compound	system	method	remark	log10 of the zero-point-corrected reverse rate per second (at 125 °C)	log10 of the zero-point-corrected reverse rate per second (at 400 °C)
trivalent silicon defect bonded to two Si atoms and one O atom near the interface of Al-doped HfO₂/SiO₂ on Si(001)	0.4 Å into the Si from interface 4, the lower (001) face of Si against SiO2, total charge 0, reaction: Si• + H2 → Si-H + H	HSE06 + transition-state theory with a kT/h prefactor	one path at one site in one model; the released atom ends up bonded, not free; an end point may not be fully relaxed; this method missed its lab check	3.5	7.6
a regular C-O bond near the interface of SiO2 on 4H-SiC(1-100)	0.4 Å into the amorphous SiO2 from interface 1, total charge 0, reaction: C-O + H2O → C-OH + H-O	r2SCAN+rVV10 + transition-state theory with a kT/h prefactor	one path at one site in one model; may include a change elsewhere in the stack; the products have a lower arrangement; not checked against measurements	-3.2	3.6